Q: What does r²SCAN+rVV10 give for Nd3NS3 [#62]?
A: The volume is 23 Å³ per atom.

Q: What does PBEsol, with the gap widened to HSE06's give for Cs3ErS3 [C2/m] (remark: 4f levels left out)?
A: The high-frequency dielectric constant with the band gap corrected to the HSE06 value is 3.2 and the static dielectric constant with the band gap corrected to the HSE06 value is 8.3.

Q: What does DFT-r2SCAN give for the (01-15) surface of η-Hf3N2 [R-3m]?
A: The vacuum work function is 3.3 eV.

Q: What does DFT-r2SCAN give for Ni5SbTe2 [#139]?
A: The phonon-limited resistivity at room temperature along the most conductive direction (r2SCAN) is 20.19 uOhm cm.

Task: estimate the HSE06, on the structure from r²SCANh, of the electrons alone, at long wavelengths result for Lu2Pt2O7 [#227].
Answer: index of refraction calculated with HSE06 2.380 and HSE06 birefringence 0.000

Q: What does DFT-r2SCAN give for Cu2Sb [P4/nmm]?
A: The calculated band gap is 0.0 eV.
In the lab, it shows a band gap of 0 eV (a metal, no gap).

Q: What does DFT-r2SCAN give for Ti5In2Sb [I4/mcm]?
A: The mass density is 6.39 g/cc, the energy relative to competing phases is 102 meV/atom, the cohesive energy Ec is 4.10 eV atom⁻¹ and the total DOS at the Fermi energy is 0.56 per eV per atom.

Task: estimate the G0W0 from PBEsol result for Fe2AlB2 [#65].
Answer: inelastic lifetime τ of 2 eV electrons from PBEsol-based G0W0 4.9 fs, electron inelastic mean free path at 2 eV (G0W0 on top of PBEsol) 1.8 nm, electron inelastic mean free path at 5 eV (G0W0 on top of PBEsol) 1.4 nm, τh at 2 eV (G₀W₀, PBEsol starting point) 3.4 fs, hole inelastic mean free path at 2 eV (G0W0 on top of PBEsol) 0.8 nm and majority/minority spin ratio of the hot-electron mean free path at 2 eV from one-shot GW on top of PBEsol 2.05

Task: estimate the DFT-r2SCAN result for Ca16Zr9Ta7O41N7 [P1].
Answer: mass density 5.70 g/cc, energy relative to competing phases 47 meV/atom and cohesive energy Ec 6.77 eV atom⁻¹

Q: What does Boltzmann equation in r²SCAN, with Ga's mass set to 27 give for Gd3GaO6 [#36] (temperature: 300, mass of: Ga, mass: 27.0) (remark: without scattering by spins)?
A: The orientation-averaged phonon thermal conductivity at room temperature from the Boltzmann transport equation using r²SCAN and a modified mass for one element is 5.08 W/m-K, the largest principal value of the r2SCAN BTE lattice thermal conductivity tensor at room temperature with the mass of one element artificially altered is 6.23 W/m-K, the κ_lat along the lowest-conductivity axis (T = 300 K, BTE, r²SCAN, mass of one atomic species changed) is 4.15 W/m-K, the lattice thermal conductivity anisotropy κ_max/κ_min at room temperature with one element's mass changed (BTE, r2SCAN) is 1.50, the κ_lat (avg., isotopically pure, 300 K, r2SCAN-BTE, mass of one element modified) is 5.10 W/m-K and the r2SCAN phonon thermal conductivity in the a direction at room temperature from Boltzmann transport theory with one element's mass artificially altered is 4.85 W/m-K.

Task: estimate the r²SCAN+DMFT at 600 K with a fixed double counting result for TiMn2 Laves phase.
Answer: relative change in resistivity for a tenfold reduction in the assumed scattering rate 48 %

Q: What does DFT-HSE06 give for ferroelectric LiNbO3 [#161]?
A: The phonon thermal conductivity along a at room temperature from the BTE with HSE06 force constants is 3.57 W/m-K, the lattice thermal conductivity κb at room temperature from HSE06 BTE calculations is 3.57 W/m-K, the c-axis lattice thermal conductivity at room temperature from the Boltzmann transport equation with HSE06 is 4.95 W/m-K, the mean free path above which phonons carry half of the heat at room temperature (Boltzmann transport, HSE06) is 10.6 nm, the direction-averaged LTC in the isotopically pure limit at room temperature (phonon BTE at the HSE06 level) is 4.04 W/m-K and the Γ_4ph/Γ_total of heat-carrying modes (300 K, BTE, HSE06) is 8.0 %.
In the lab, LiNbO3 (R3c) shows a thermal conductivity of 4.5 W/(m K) (single crystal, in the basal plane, 300 K) and a thermal conductivity of 4.4 W/(m K) (single crystal, along c, 300 K).

Task: estimate the AMSET without the carriers' screening of phonons (r²SCAN's bands fitted to HSE06's, with spin-orbit coupling) result for Mg2InPN4 [#31].
Answer: ratio of POP to total scattering rate for holes in the pristine crystal at T = 900 K 84 %, AMSET peak σS² along the most favorable axis divided by σS² along the least favorable axis at equal p-type doping and 900 K 5.9, p-type PF_max (AMSET, best axis, 900 K) 5.6 μW/(cm K²), AMSET-predicted p-type electrical conductivity at a carrier density of 10¹⁹ cm⁻³ and T = 900 K 2 S/cm and μh (p = 10¹⁹ cm⁻³, 900 K, AMSET) 1 cm²/Vs

Task: estimate the DFT-r2SCAN result for the (312) surface of C16 Zr2Ni [I4/mcm] (no spin).
Answer: vacuum work function 3.8 eV

Q: What does HSEsol give for LaAgF4 [P-6]?
A: The calculated direct gap Eg^dir is 4.83 eV, the mass density is 6.26 g/cc and the energy relative to competing phases is 3 meV/atom.

Task: estimate the Boltzmann equation in r²SCAN, with Pb's mass set to 72.6 result for BaPbTeO6 [#149] (temperature: 300, grain: 20, mass of: Pb, mass: 72.6).
Answer: average lattice thermal conductivity at room temperature for a grain size of 20 nm (BTE, r2SCAN, atomic mass of one element modified) 2.09 W/m-K